DFT results

## Ta4Hf3C7 [Cm], N dopant on a C site (N_C) (site 6 of 7), 1 in 21
DFT-r2SCAN results
density of states within about 0.4 eV of the Fermi level: 0.255 states/eV per atom

## MgLa2Zn3Al4 [P-4m2]
DFT-r2SCAN results
density of states within about 0.4 eV of the Fermi level: 0.312 states/eV per atom